r²SCAN with semicore states predicts that an O atom (bonded to 2 In and 1 Zn at 1.89 to 2.14 Å) in amorphous phase of In-Ga-Zn-O with 2:1:1 cation stoichiometry (pristine, quenched model 1) (remark: such values missed their lab check; a learned potential made the glass) has a ¹⁷O QCC (C_Q) of 4.43 MHz.
PBE0-D3(BJ)//ωB97X-D3(BJ) gives the gas-phase dissociative ionization e⁻ + GaMeI → GaMe⁺ + I + 2 e⁻ (remark: not checked against measurements) a 0 K thermochemical limit for the reaction of 9.58 eV.
rev-vdW-DF2//r²SCAN+rVV10 gives the reaction O-H* + MoO2Cl2 → O-MoO2Cl* + HCl at a full inhibitor layer of 1-octanethiol (bound by OctSH + OH* → C8H17S* + H2O; 4.5 per nm²) on amorphous Al2O3 film surface with an areal OH density of 7.2/nm² (simulation cell cross-section 1.11 nm²) (remark: not checked against measurements; one patch of a glass that a learned potential made; the separated products may be too high; the slab has a lower form) an overall reaction energy, separated reactants to separated products of 0.95 eV.
harmonic transition-state theory on r²SCAN+rVV10//rev-vdW-DF2 predicts that CHCCHC(ads) → 2 CHC(ads) on Cu(111) (remark: the same calculation in rev-vdW-DF2 missed its lab check on barriers) has a log10(k1/s⁻¹), forward step, T = 200 °C of 3.3, a log10(k1/s⁻¹), forward step, T = 300 °C of 5.2, a log10(k1/s⁻¹), forward step, T = 400 °C of 6.5 and a common logarithm of the rate constant of the back reaction in s⁻¹ per site, at 300 °C and unit coverages of 4.5.
r²SCAN+rVV10//rev-vdW-DF2 predicts that the elementary step *Mo(acac)2 → *Mo(acac) + *acac on the Mo(110) facet (acac: acetylacetonate) (remark: the same calculation in rev-vdW-DF2 missed its lab check; only an estimate, as no saddle converged) has an activation barrier relative to the adsorbed reactant of 1.99 eV.
B2GP-PLYP-D3(BJ)//ωB97X-D3(BJ) predicts that the gas-phase dissociative electron attachment e⁻ + HfCl(OMe)2 → HfCl(OMe) + OCH3⁻ (remark: not checked against measurements; the spin-orbit correction may lower a closed shell slightly too much) has a 0 K thermochemical limit for the reaction of 3.59 eV.
transition-state theory on r²SCAN+rVV10 predicts that the reaction Hf(NMe2)4 → C8H23HfN4* + H* (by C-H scission; Hf(NMe2)4 = tetrakis(dimethylamido)hafnium) at a full inhibitor layer of ethanol (bound by EtOH → C2H5O* + ½ H2; 5.4 per nm²) on bare Co(0001) (1.47 nm² cell, gas at 10 Pa) (remark: not checked against measurements; an unconfirmed saddle; assumes that the H is carried off; the inhibitors move aside, over an unknown barrier; with estimated vibrations) has a log10(r_net / s⁻¹) per site at 150 °C, competing reactions neglected of -18.9, a log10(r_net / s⁻¹) per site at 250 °C, competing reactions neglected of -16.3 and a log10(r_net / s⁻¹) per site at 350 °C, competing reactions neglected of -14.5.
r²SCAN gives diffusion of the Al vacancy along the coincidence interface of RuAl(110) with Ta-terminated WC-type TaN(0001) (matched at 6:10 surface cells, rotated by 24.7°, TaN strained by 1.6% and -0.5%) (remark: this method missed its lab check; an idealized interface; not relaxed in its magnetic state) a lowest activation energy for migration along the boundary minus that in the bulk of 0.41 eV and a migration barrier in the easiest direction minus the bulk's, plus the segregation energy of -0.62 eV.
LAK on r²SCAN geometries gives bulk ZnO (P63mc) in which iodine occupies 6.25% of the oxygen positions (impurity density 2.6×10²¹ cm⁻³) (periodically doped with neutral impurities, r2SCAN cell parameters from before doping, excluding SOC) (remark: the same calculation in HSE06 missed its lab check) a Burstein–Moss shift ΔEBM (undoped host, rigid bands, same electron concentration) of 1.965 eV, an optical effective mass m*_opt from rigidly filling the undoped host's conduction band with as many electrons of 0.579 mₑ and an unscreened Drude plasma frequency of the pure host with equivalent rigid-band electron doping of 2.51 eV.
DD-r²SCAN gives a Na_Al center in wurtzite aluminum nitride (lowest-energy configuration for each charge state) (remark: not checked against measurements) a relaxation volume (charge state -1, electron reservoir at the VBM) of 9.7 Å3, a defect relaxation volume in charge state -1 at EF = E_CBM of 2.6 Å3, a formation energy shift per percent of tensile biaxial (001) strain, q = -1, at EF = EV of -320 meV/%, a dE_f/dε for uniaxial stress ∥ [100] (ε > 0 in tension, q = -1, EF = E_VBM, min. over orientations) of -127 meV/% and a strain coefficient of the formation energy (tension positive) for uniaxial loading along [100] with free lateral relaxation, most positive over orientations, charge -1, Fermi level at EV of -107 meV/%.
HSE gives BaPdAs2 (space group Cmcm) (r2SCAN structure, axes c < a < b) a ρ₀λ product along a (constant mean free path approximation) of 20.7 ×10⁻¹⁶ Ω m², a product of bulk resistivity and electron mean free path for current along b, with constant mean free path of 72.3 ×10⁻¹⁶ Ω m², a ρ₀λ product along c (constant mean free path approximation) of 15.8 ×10⁻¹⁶ Ω m² and a ρλ (constant λ, from direction-averaged σ) of 23.9 ×10⁻¹⁶ Ω m².
RPBE//rev-vdW-DF2 gives the reaction Sc(CH3CH(CH2)CH3)Br2* → Sc(CH3C(CH2)CH3)Br2* + H* on Al/Sc-terminated Al3Sc(111) (remark: this method puts whole depositions too far uphill) a reaction energy with each species adsorbed separately of -0.06 eV.